DFT results

Mo(110) (clean surface), C atom (bonded to 2 H, N and C; one of 4 alike) of intact adsorbed Zr(NEtMe)4, coverage 0.65 × 10¹⁴ cm⁻² / r²SCAN ΔSCF on r²SCAN+rVV10 geometries (remark: its lab check passed, but had no case like this) / C 1s core-level binding energy relative to EF (calibrated against one experimental peak): 285.62 eV
bare NiAl(110), C atom (bonded to 2 H, N and C) of intact adsorbed EtNH2, coverage 1.08 per nm² / RPBE ΔSCF on r²SCAN+rVV10 geometries (remark: its lab check passed, but had no case like this; the hole is probably overscreened in this small cell) / C 1s core-level binding energy relative to EF (calibrated against one experimental peak): 286.29 eV
Co(0001) (clean surface), C atom (bonded to H, 2 C and Co; one of 2 alike) of intact adsorbed CoCp2, coverage 1.19 × 10¹⁴ cm⁻² / PBEsol ΔSCF on r²SCAN+rVV10 geometries (remark: its lab check passed, but had no case like this; partly dissociated, with a bond stretched by over 18%; at best metastable, as a reacted form is lower) / C 1s core-level binding energy relative to EF (calibrated against one experimental peak): 284.13 eV
Si₀.₅Ge₀.₅(100) with Si–OH and Ge–H on every dimer, alternating sides along the dimer row, C atom (in C4F6; bonded to 2 F and C) of reacted hexafluorobutadiene (inserted into a surface Ge-Si bond), coverage 0.82 × 10¹⁴ cm⁻² / PBEsol ΔSCF on r²SCAN+rVV10 geometries (remark: its lab check passed, but had no case like this; one random arrangement of the alloy; other products may be lower; less sure, as electrons probably drifted into a level that the hole pulls down) / C 1s core-level binding energy (CLBE, from the surface's pre-adsorption vacuum level, aligned to one measured peak): 293.80 eV
Cu(100) (clean surface), C atom (bonded to 2 O and C) of intact adsorbed acetic acid, coverage 0.99 × 10¹⁴ cm⁻² / r²SCAN ΔSCF on r²SCAN+rVV10 geometries / C 1s core-level binding energy relative to EF (calibrated against one experimental peak): 287.85 eV
W(110) (clean surface), C atom (bonded to H, 2 C and Ru, and to W of the surface; one of 2 alike) of intact adsorbed RuCp2, coverage 0.88 × 10¹⁴ cm⁻² / RPBE ΔSCF on r²SCAN+rVV10 geometries (remark: its lab check passed, but had no case like this; partly dissociated, with a bond stretched by over 18%) / C 1s core-level binding energy relative to EF (calibrated against one experimental peak): 284.34 eV
bare β-Si3N4(0001), C atom (in C2H7Si; bonded to 3 H and Si; one of 2 alike) of reacted SiHMe3 (split into C2H7Si (on N and Si) and CH3 (on Si)), coverage 0.67 per nm² / r²SCAN ΔSCF on r²SCAN+rVV10 geometries (remark: its lab check passed, but had no case like this; the surface is metastable, as it has a lower form; other products may be lower) / C 1s core-level binding energy (CLBE, from the surface's pre-adsorption vacuum level, aligned to one measured peak): 289.91 eV
clean m-ZrO₂(1̄11), C atom (in CH3Cl2Si; bonded to 3 H and Si) of reacted SiMeCl3 (split into CH3Cl2Si (on O and Zr) and Cl (on Zr)), coverage 0.75 × 10¹⁴ cm⁻² / HSE06 ΔSCF on r²SCAN+rVV10 geometries (remark: its lab check passed, but had no case like this; other products may be lower) / C 1s core-level binding energy (CLBE, from the surface's pre-adsorption vacuum level, aligned to one measured peak): 290.03 eV
clean anatase TiO₂(101) surface, C atom (bonded to 2 H, C and S) of intact adsorbed EtSH, coverage 0.86 × 10¹⁴ cm⁻² / r²SCAN ΔSCF on r²SCAN+rVV10 geometries (remark: its lab check passed, but had no case like this) / C 1s core-level binding energy (CLBE, from the surface's pre-adsorption vacuum level, aligned to one measured peak): 291.04 eV
chlorine-passivated Si(100)-2×1 surface with a single Cl on every dimer atom, C atom (in C4H11O3P; bonded to 3 H and C) of reacted BuPO3H2 (bonded to the surface, from which Cl came loose), coverage 0.42 × 10¹⁴ cm⁻² / PBEsol ΔSCF on r²SCAN+rVV10 geometries (remark: its lab check passed, but had no case like this; other products may be lower) / C 1s core-level binding energy (CLBE, from the surface's pre-adsorption vacuum level, aligned to one measured peak): 290.19 eV
Ru(0001) (clean surface), C atom (bonded to H, 2 C and Mo, and to Ru of the surface; C-C 1.43 Å, C-Mo 2.38 Å, C-surface Ru 2.49 Å) of intact adsorbed Mo(C6H6)2, coverage 0.99 × 10¹⁴ cm⁻² / PBEsol ΔSCF on r²SCAN+rVV10 geometries (remark: its lab check passed, but had no case like this; partly dissociated, with a bond stretched by over 18%; at best metastable, as a reacted form is lower) / C 1s core-level binding energy relative to EF (calibrated against one experimental peak): 284.69 eV
amorphous SiO₂ terminated with 2.1 OSiMe3 and 2.1 OH per nm², C atom (in C5H10O2; bonded to 2 O and C, and to C of the surface) of reacted tBuCOOH (turned into C6H13O2 (with CH3 from the slab, on Si)), coverage 0.69 × 10¹⁴ cm⁻² / r²SCAN ΔSCF on r²SCAN+rVV10 geometries (remark: its lab check passed, but had no case like this; one small patch, and a learned potential made the glass; the surface is metastable, as it has a lower form; other products may be lower) / C 1s core-level binding energy (CLBE, from the surface's pre-adsorption vacuum level, aligned to one measured peak): 292.33 eV
bare α-Al2O3(0001), C atom (bonded to 3 H and N) of intact adsorbed MeNH2, coverage 0.73 per nm² / PBEsol ΔSCF on r²SCAN+rVV10 geometries / C 1s core-level binding energy (CLBE, from the surface's pre-adsorption vacuum level, aligned to one measured peak): 291.98 eV
pristine GaN(101̄0), C atom (bonded to H and 2 C, and to Ga of the surface) of intact adsorbed acetylacetone (enol), coverage 1.01 × 10¹⁴ cm⁻² / PBEsol ΔSCF on r²SCAN+rVV10 geometries (remark: its lab check passed, but had no case like this; at best metastable, as a reacted form is lower) / C 1s core-level binding energy (CLBE, from the surface's pre-adsorption vacuum level, aligned to one measured peak): 289.37 eV
pristine AlN(101̄0), C atom (bonded to 3 H and C; 2.4 Å above the adsorbate-free surface's top heavy atom; one of 2 alike) of intact adsorbed AlEt3, coverage 1.08 × 10¹⁴ cm⁻² / HSE06 ΔSCF on r²SCAN+rVV10 geometries (remark: its lab check passed, but had no case like this; partly dissociated, with a bond stretched by over 18%; at best metastable, as a reacted form is lower) / C 1s core-level binding energy (CLBE, from the surface's pre-adsorption vacuum level, aligned to one measured peak): 289.86 eV
hydroxyl-terminated beta-Ga₂O₃ (010) surface carrying 5.8 OH/nm² at terminal sites and 5.8 OH/nm² at bridging sites, C atom (in C5H7O2; bonded to 3 H and C; 1.5 Å above the adsorbate-free surface's top heavy atom) of reacted acetylacetone (enol) (split into C5H7O2 (on Ga) and H (on O)), coverage 0.73 × 10¹⁴ cm⁻² / r²SCAN ΔSCF on r²SCAN+rVV10 geometries (remark: its lab check passed, but had no case like this; other products may be lower) / C 1s core-level binding energy (CLBE, from the surface's pre-adsorption vacuum level, aligned to one measured peak): 289.91 eV
bare C54-TiSi2(001), C atom (in C2H6Al; bonded to 3 H and Al, and to Ti of the surface) of reacted AlHMe2 (split into C2H6Al (on Si and Ti) and H (on Si and Ti)), coverage 0.64 per nm² / RPBE ΔSCF on r²SCAN+rVV10 geometries (remark: its lab check passed, but had no case like this; the thin slab distorts; the surface is metastable, as it has a lower form; other products may be lower) / C 1s core-level binding energy relative to EF (calibrated against one experimental peak): 284.29 eV
bare a-HfO₂ surface, C atom (in C5H7O2; bonded to H and 2 C) of reacted acetylacetone (enol) (split into C5H7O2 (on Hf) and H (on O)), coverage 0.84 × 10¹⁴ cm⁻² / r²SCAN ΔSCF on r²SCAN+rVV10 geometries (remark: its lab check passed, but had no case like this; one small patch, and a learned potential made the glass; other products may be lower) / C 1s core-level binding energy (CLBE, from the surface's pre-adsorption vacuum level, aligned to one measured peak): 290.32 eV
bare diamond(100) with an (2×1) reconstruction of symmetric dimers, surface C atom (bonded to 3 C, and to Si of the adsorbate; 0.2 Å above the adsorbate-free surface's top heavy atom) beside reacted SiMe3Cl (split into C2H6ClSi (on C) and CH3 (on C)), coverage 0.99 × 10¹⁴ cm⁻² / HSE06 ΔSCF on r²SCAN+rVV10 geometries (remark: its lab check passed, but had no case like this; other products may be lower) / C 1s core-level binding energy (CLBE, from the surface's pre-adsorption vacuum level, aligned to one measured peak): 290.33 eV / C 1s relative binding energy (substrate line set to zero): -0.67 eV
Ir(111) (clean surface), C atom (bonded to 3 H and C; one of 4 alike) of intact adsorbed Hf(NEtMe)4, coverage 0.63 × 10¹⁴ cm⁻² / r²SCAN ΔSCF on r²SCAN+rVV10 geometries (remark: its lab check passed, but had no case like this; the hole is probably overscreened in this small cell; a charge-transfer final state, so the main line may lie higher) / C 1s core-level binding energy relative to EF (calibrated against one experimental peak): 284.99 eV
Pt(111)-(2×2)-O (θ = 1/4, fcc sites), C atom (in C5H4N; bonded to H, N and C) of reacted pyridine (split into C5H4N (on O and Pt) and H (on Pt)), coverage 0.94 × 10¹⁴ cm⁻² / r²SCAN ΔSCF on r²SCAN+rVV10 geometries (remark: its lab check passed, but had no case like this; other products may be lower) / C 1s core-level binding energy relative to EF (calibrated against one experimental peak): 284.66 eV
pristine TiN(100), C atom (in C11H10Co2O5; bonded to O and 2 Co) of the adsorbed product of the step CCTBA → CO* + C11H10Co2O5* (CCTBA dissociates at its Co-C bond), coverage 0.86 × 10¹⁴ cm⁻² / RPBE ΔSCF on r²SCAN+rVV10 geometries (remark: its lab check passed, but had no case like this; the product may have lower forms) / C 1s core-level binding energy relative to EF (calibrated against one experimental peak): 285.85 eV
clean wurtzite ZnO(101̄0), C atom (bonded to 2 H, C and S) of intact adsorbed EtSH, coverage 0.75 × 10¹⁴ cm⁻² / r²SCAN ΔSCF on r²SCAN+rVV10 geometries (remark: its lab check passed, but had no case like this; at best metastable, as a reacted form is lower) / C 1s core-level binding energy (CLBE, from the surface's pre-adsorption vacuum level, aligned to one measured peak): 291.25 eV